With DFT (PBEsol), we obtain for Ru₂YGeSi (space group I4mm, No. 107) a heat of formation of -0.8 eV per atom.